Simulation summary

[r2SCAN+rVV10] amorphous Hf57La43 oxynitride with 28% N (remark: a learned potential made the glass; this method failed its lab check; its conductivities tend to be low): diffuson thermal conductivity (Allen-Feldman) at room temperature = 0.717 W m⁻¹ K⁻¹, thermal diffusivity a (T = 300 K) = 0.326 mm²/s
[r2SCAN+rVV10] Te-Ge-S glass (9 at.% Ge and 7 at.% S, balance Te) (remark: a learned potential made the glass; this method failed its lab check; its conductivities tend to be low): diffuson thermal conductivity (Allen-Feldman) at room temperature = 0.132 W m⁻¹ K⁻¹, thermal diffusivity a (T = 300 K) = 0.117 mm²/s
[r2SCAN+rVV10] C:H glass (44 at.% H, ρ = 2.308 g/cm³) (remark: a learned potential made the glass; the glass is under strong stress; this method failed its lab check; its conductivities tend to be low): diffuson thermal conductivity (Allen-Feldman) at room temperature = 1.38 W m⁻¹ K⁻¹, thermal diffusivity a (T = 300 K) = 0.695 mm²/s
[r2SCAN+rVV10] amorphous In36Zn36Ge28 oxide (remark: a learned potential made the glass; this method failed its lab check; its conductivities tend to be low): diffuson thermal conductivity (Allen-Feldman) at room temperature = 0.721 W m⁻¹ K⁻¹, thermal diffusivity a (T = 300 K) = 0.287 mm²/s
[r2SCAN+rVV10] Si0.443C0.139N0.418:H glass (21 at.% H, ρ = 2.278 g/cm³) (remark: a learned potential made the glass; this method failed its lab check; its conductivities tend to be low): diffuson thermal conductivity (Allen-Feldman) at room temperature = 0.894 W m⁻¹ K⁻¹, thermal diffusivity a (T = 300 K) = 0.494 mm²/s
[r2SCAN+rVV10] amorphous Ge36S64 (remark: a learned potential made the glass; this method failed its lab check; its conductivities tend to be low): diffuson thermal conductivity (Allen-Feldman) at room temperature = 0.238 W m⁻¹ K⁻¹, thermal diffusivity a (T = 300 K) = 0.175 mm²/s
[r2SCAN+rVV10] amorphous Ge21Te79 (remark: a learned potential made the glass; this method failed its lab check; its conductivities tend to be low): diffuson thermal conductivity (Allen-Feldman) at room temperature = 0.129 W m⁻¹ K⁻¹, thermal diffusivity a (T = 300 K) = 0.112 mm²/s
[r2SCAN+rVV10] Te-As-Sb glass (32 at.% As and 31 at.% Sb, balance Te) (remark: a learned potential made the glass; this method failed its lab check; its conductivities tend to be low): diffuson thermal conductivity (Allen-Feldman) at room temperature = 0.151 W m⁻¹ K⁻¹, thermal diffusivity a (T = 300 K) = 0.120 mm²/s
[r2SCAN+rVV10] IZO glass (Zn:In = 66:34) (remark: a learned potential made the glass; this method failed its lab check; its conductivities tend to be low): diffuson thermal conductivity (Allen-Feldman) at room temperature = 0.777 W m⁻¹ K⁻¹, thermal diffusivity a (T = 300 K) = 0.295 mm²/s
[r2SCAN+rVV10] amorphous Si37Ge23Te40 (remark: a learned potential made the glass; this method failed its lab check; its conductivities tend to be low): diffuson thermal conductivity (Allen-Feldman) at room temperature = 0.158 W m⁻¹ K⁻¹, thermal diffusivity a (T = 300 K) = 0.123 mm²/s
[r2SCAN+rVV10] Zr-La-Ti-Si-O glass (cation ratio Zr:La:Ti:Si = 53:26:12:9) (remark: a learned potential made the glass; this method failed its lab check; its conductivities tend to be low): diffuson thermal conductivity (Allen-Feldman) at room temperature = 0.862 W m⁻¹ K⁻¹, thermal diffusivity a (T = 300 K) = 0.365 mm²/s
[r2SCAN+rVV10] Zn-In-Si-Hf-O glass (cation ratio Zn:In:Si:Hf = 35:26:26:13) (remark: a learned potential made the glass; this method failed its lab check; its conductivities tend to be low): diffuson thermal conductivity (Allen-Feldman) at room temperature = 0.670 W m⁻¹ K⁻¹, thermal diffusivity a (T = 300 K) = 0.275 mm²/s
[r2SCAN+rVV10] Al-Si-Y-P-O glass (cation ratio Al:Si:Y:P = 30:30:26:14) (remark: a learned potential made the glass; this method failed its lab check; its conductivities tend to be low): diffuson thermal conductivity (Allen-Feldman) at room temperature = 0.763 W m⁻¹ K⁻¹, thermal diffusivity a (T = 300 K) = 0.368 mm²/s
[r2SCAN+rVV10] amorphous Ge13Se50Te37 (remark: a learned potential made the glass; this method failed its lab check; its conductivities tend to be low): diffuson thermal conductivity (Allen-Feldman) at room temperature = 0.130 W m⁻¹ K⁻¹, thermal diffusivity a (T = 300 K) = 0.107 mm²/s
[r2SCAN+rVV10] amorphous In69Sn21Zn10 oxide (remark: a learned potential made the glass; this method failed its lab check; its conductivities tend to be low): diffuson thermal conductivity (Allen-Feldman) at room temperature = 0.785 W m⁻¹ K⁻¹, thermal diffusivity a (T = 300 K) = 0.315 mm²/s
[r2SCAN+rVV10] SiC1.275N0.225 glass (ρ = 2.881 g/cm³) (remark: a learned potential made the glass; this method failed its lab check; its conductivities tend to be low): diffuson thermal conductivity (Allen-Feldman) at room temperature = 1.36 W m⁻¹ K⁻¹, thermal diffusivity a (T = 300 K) = 0.646 mm²/s
[r2SCAN+rVV10] Se-Te-Si glass (14 at.% Te and 8 at.% Si, balance Se) (remark: a learned potential made the glass; this method failed its lab check; its conductivities tend to be low): diffuson thermal conductivity (Allen-Feldman) at room temperature = 0.129 W m⁻¹ K⁻¹, thermal diffusivity a (T = 300 K) = 0.106 mm²/s
[r2SCAN+rVV10] Te-Ge-In glass (30 at.% Ge and 18 at.% In, balance Te) (remark: a learned potential made the glass; this method failed its lab check; its conductivities tend to be low): diffuson thermal conductivity (Allen-Feldman) at room temperature = 0.158 W m⁻¹ K⁻¹, thermal diffusivity a (T = 300 K) = 0.125 mm²/s
[r2SCAN+rVV10] Hf19.6Si9.4Al5.9O61.1N3.9 glass (remark: a learned potential made the glass; this method failed its lab check; its conductivities tend to be low): diffuson thermal conductivity (Allen-Feldman) at room temperature = 0.732 W m⁻¹ K⁻¹, thermal diffusivity a (T = 300 K) = 0.315 mm²/s
[r2SCAN+rVV10] Hf-Al-O glass (cation ratio Hf:Al = 95:5) (remark: a learned potential made the glass; this method failed its lab check; its conductivities tend to be low): diffuson thermal conductivity (Allen-Feldman) at room temperature = 0.838 W m⁻¹ K⁻¹, thermal diffusivity a (T = 300 K) = 0.331 mm²/s
[r2SCAN+rVV10] La-Ti-Al-Hf-O glass (cation ratio La:Ti:Al:Hf = 59:28:8:5) (remark: a learned potential made the glass; this method failed its lab check; its conductivities tend to be low): diffuson thermal conductivity (Allen-Feldman) at room temperature = 0.769 W m⁻¹ K⁻¹, thermal diffusivity a (T = 300 K) = 0.342 mm²/s
[r2SCAN+rVV10] Si0.789N0.211:H glass (29 at.% H, ρ = 2.368 g/cm³) (remark: a learned potential made the glass; this method failed its lab check; its conductivities tend to be low): diffuson thermal conductivity (Allen-Feldman) at room temperature = 0.644 W m⁻¹ K⁻¹, thermal diffusivity a (T = 300 K) = 0.336 mm²/s
[r2SCAN+rVV10] amorphous Si36H35C29 at 2.078 g/cm³ (remark: a learned potential made the glass; this method failed its lab check; its conductivities tend to be low): diffuson thermal conductivity (Allen-Feldman) at room temperature = 0.747 W m⁻¹ K⁻¹, thermal diffusivity a (T = 300 K) = 0.411 mm²/s
[r2SCAN+rVV10] Si0.221B0.147C0.632:H glass (32 at.% H, ρ = 2.327 g/cm³) (remark: a learned potential made the glass; this method failed its lab check; its conductivities tend to be low): diffuson thermal conductivity (Allen-Feldman) at room temperature = 1.01 W m⁻¹ K⁻¹, thermal diffusivity a (T = 300 K) = 0.487 mm²/s